Crystal & Space group & Case & Theory & Remark & Result \\
\hline
InAlTe₃ & #194 & - & SevenNet-0 (machine-learned potential) & - & formation energy -0.28 eV per atom \\
PbCaO2 & P-6m2 & - & PBEsol & without LO-TO splitting & highest zone-center phonon frequency 461 cm⁻¹ \\
HfNbCN & R3m & - & rev-vdW-DF2 & doubtful: it includes the strain energy of another functional's geometry & formation energy -1.23 eV per atom \\
Al₄Te₂SeS & #156 & +2% uniaxial strain along [1-100] & PBE+D3(BJ) & - & mean transverse strain -0.461 % \\
Cd₃ZnS₄ & #215 & - & r2SCAN & - & static dielectric constant 9.1 \\
ellisite (Tl3AsS3) & R3m & - & r2SCAN & - & computed band gap 1.32 eV \\
Ge4Te3S & - & sheet, +1.6% biaxial strain in its plane & MS2 & - & computed band gap 1.05 eV \\
sodium lanthanum titanate & #121 & at 8 GPa & PBEsol & - & volume 10.9 Å³ per atom \\
niobium trialuminide & #65 & - & r2SCAN & - & volume 16.2 Å³ per atom \\
KLaSiS4 & P21/m & -1.2% biaxial strain in the (001) plane & r2SCAN & - & longest distance from Si to its first shell of neighbours 2.138 Å; strain normal to the (001) plane 0.820 % \\
CaAg₄PSb & #160 & - & PBEsol & - & density 7.504 g/cm³; mean distance to the nearest neighbour 2.717 Å; lattice constant a 4.522 Å; lattice constant c 23.40 Å; mean distance from the Ca site to its 14 nearest neighbours 3.309 Å \\
MnSnBi & #69 & -0.75% biaxial strain in the (010) plane & WC & - & density of states within about 0.2 eV of the Fermi level 0.618 states/eV per atom; spin polarisation near the Fermi level -17.68 %; largest spin moment on one atom 3.188 μB \\